{"compound": "MnAu3Ga", "space_group": "P21/m, no. 11", "system": "spins ferromagnetic", "method": "HSE06", "net magnetic moment [μB/atom]": 0.9}
{"compound": "W2V2STe7", "space_group": "P3m1", "method": "r²SCAN+D3(BJ)", "net magnetic moment [μB/atom]": 0.2}
{"compound": "Ga2CrTeO8", "space_group": "Cmmm, no. 65", "method": "LAK", "net magnetic moment [μB/atom]": 0.2}
{"compound": "Ti", "space_group": "Pm-3n, no. 223", "method": "PBEsol+SOC", "net magnetic moment [μB/atom]": 0.5}
{"compound": "LaRuMnSi2", "space_group": "C2, no. 5", "method": "PBEsol", "net magnetic moment [μB/atom]": 0.3}
{"compound": "Cr3Pt13", "space_group": "Amm2", "method": "MVS", "remark": "not the ground state", "net magnetic moment [μB/atom]": 0.6}
{"compound": "Cu2CrGeSe4", "space_group": "I-42m, no. 121", "system": "+3% biaxial strain in the (001) plane, other dimensions held", "method": "r2SCAN", "net magnetic moment [μB/atom]": 0.5}
{"compound": "FePb2SeTe2", "space_group": "C2/m", "method": "PBEsol", "net magnetic moment [μB/atom]": 0.0}
{"compound": "RbRuO2", "space_group": "C2/c, no. 15", "system": "at 1.5 GPa", "method": "PBEsol", "net magnetic moment [μB/atom]": 0.2}
{"compound": "FeCo5Zn2", "space_group": "I4/mmm, no. 139", "method": "MS-PBEl", "net magnetic moment [μB/atom]": 1.3}
{"compound": "TiCo3CuAl", "space_group": "Amm2, no. 38", "method": "r2SCAN", "net magnetic moment [μB/atom]": 0.6}
{"compound": "FeCuAl", "space_group": "P4/nmm, no. 129", "system": "spins parallel", "method": "HSE06", "net magnetic moment [μB/atom]": 0.8}
{"compound": "VTe2", "space_group": "P63mc, no. 186", "system": "at 2 GPa", "method": "r²SCAN+rVV10", "remark": "doubtful", "net magnetic moment [μB/atom]": 0.4}
{"compound": "C14H16Cu2N8S4", "space_group": "P-1, no. 2", "system": "at 1 GPa", "method": "r²SCAN+D3(BJ)", "net magnetic moment [μB/atom]": 0.0}
{"compound": "CsUZrTe5", "space_group": "Pmma, no. 51", "system": "+2.25% shear strain between [001] and [010]", "method": "HISS", "remark": "doubtful", "net magnetic moment [μB/atom]": 0.3}
{"compound": "CoAg6Al", "space_group": "P4/mmm, no. 123", "system": "+1.5% biaxial strain in the (001) plane", "method": "PBEsol", "net magnetic moment [μB/atom]": 0.0}